Formula  Symmetry  Case  experiment  Method  Remark  Result
tetragonal LiCuAl2S4  I-4  -  -  r²SCAN  doubtful  hole effective mass (harmonic mean over directions) 1.579 m_e
orthorhombic Sc6SiGeS4  Pmmn  superlattice with 2/2 periodicity  -  SevenNet-0 (machine-learned potential)  -  Voigt–Reuss–Hill shear modulus 30.97 GPa; Hill-averaged Young's modulus 82.63 GPa; polycrystalline Poisson's ratio ν (Hill average) 0.334; isotropic aggregate VP 5.837 km/s; polycrystalline transverse sound velocity 2.913 km/s; θD^el 365.2 K
monoclinic K2ZrTiO6  Cm  superlattice with 1/1 periodicity  -  HSE06  -  theoretical bandgap energy 3.85 eV
hcp Ag  P6_3/mmc  -  Ag (Fm-3m): longitudinal speed of sound = 3.78 km/s, transverse speed of sound = 1.59 km/s (293 K, isotropic solid); Ag (fcc, Fm-3m): Poisson's ratio = 0.38, Debye temperature = 215 K (298 K)  HISS  -  elastic stiffness c33 145.4 GPa; elastic stiffness c44 21.75 GPa; polycrystalline Poisson's ratio ν (Hill average) 0.358; isotropic aggregate VP 3.529 km/s; polycrystalline transverse sound velocity 1.659 km/s; θD^el 213.0 K
tetragonal Nb2Ru4TiAl  P4/mmm  superlattice with 1/1 periodicity  -  PET-OMat-S (machine-learned potential)  -  atomic volume 15.2 Å³/atom
CuAuS2F2  P2/c  2 + 2 superlattice  -  r2SCAN+D3(BJ)  -  enthalpy of formation -0.72 eV atom⁻¹
In2O  -  two-dimensional (2D) nanosheet, bilayer, parallel stacking, In above subsurface In  -  r2SCAN+D3(BJ)  -  lattice parameter a 3.173 Å; average distance from each atom to its closest neighbor 2.409 Å; thickness d from the bottommost to the topmost atom 9.969 Å; interlayer separation d (center to center) 6.842 Å
rhombohedral TaWS4  R3m  superlattice with 1/1 periodicity  -  OFR2  -  electronic density of states near the Fermi level (within about 0.4 eV) 0.342 states/eV per atom